r2SCAN+rVV10 run on NH₂-functionalized α-cristobalite SiO₂(101) (4.9 groups/nm²), O atom (in CHO; bonded to C, and to Si of the surface) of reacted CO (turned into CH2NO (with NH2 from the slab, on Si)), adsorbed at a surface density of 0.61 × 10¹⁴ per cm² (remark: one of several forms of this termination; the surface is metastable, as it has a lower form; other products may be lower) finished: O–C bond length = 1.34 Å, O–Si(surf) bond length = 1.65 Å, vertical offset Δz from the highest non-H atom of the pre-adsorption surface = -0.1 Å